At the DD-PBE0 level, one N atom replacing one O atom in amorphous In-Ga oxide (In:Ga atomic ratio 2:1) (O site with d(O–Ga) = 1.83 Å and d(O–In) = 2.11, 2.19 Å in the defect-free cell) (remark: a learned potential made the glass; not checked against measurements, and a related check on crystals missed; one site in one model) shows a (+/-) transition level below the conduction band of 0.97 eV and a (+/-) transition level above the valence band of 2.32 eV.

According to HSE06 on r²SCAN+rVV10 geometries, an α-In2Se3-type monolayer of Ga2Se3 (at -2% biaxial strain, uniform polarization reversal at fixed lattice) (remark: not checked against measurements; not at this method's own saddle) has a switching barrier of 56.47 meV per 5-atom cell.

At the rev-vdW-DF2 level, the reaction MoH2(EtCp)2* → MoH2(cyclo[C(CHCH3)CHCHCHCH])(EtCp)* + H* on Mo(110) (remark: this method missed its lab check; it probably has a faster way to split) shows a reaction barrier measured from the adsorbed reactant of 0.30 eV and an apparent activation barrier, referenced to the gas-phase reactant of -4.47 eV.

At the a collision-limit estimate on ωB97M-V//PBE0-D3(BJ) with Lindemann falloff level, the gas-phase reaction ZrBr4 → ZrBr3 + Br (remark: not checked against measurements) shows an upper bound on the rate constant as log10(k/s⁻¹), 300 °C, 100 Pa N2 of -18.9.